Computed values

InPt2U [I4/mmm], (001) in-plane biaxial strain of +3% / PBEsol+SOC / computed bandgap energy 0.0 eV
FeRuSr2O6 [C2/m] / HSE06 / computed bandgap energy 1.5 eV
GaSc5N6 [C2/m], +3% biaxial (001) strain at constant perpendicular cell length / SCAN / computed bandgap energy 0.8 eV
Ru5Co4Nb [P4/mmm] / PBEsol+DMFT / computed bandgap energy 0.0 eV